Simulation summary

Calculations on pyrochlore indium germanate (gap: HSE06, wavelength: 589, thickness: 500) with r2SCAN with independent particles and HSE06's gap, where absorption reaches 1 per μm (remark: 0.90 eV above the gap) yield an E(α = 1 μm⁻¹) of 3.99 eV.
With DFT (r2SCAN), we obtain for Ti64Ni (space group P-6m2) (no spin) a formation energy per atom of 0.04 eV atom⁻¹.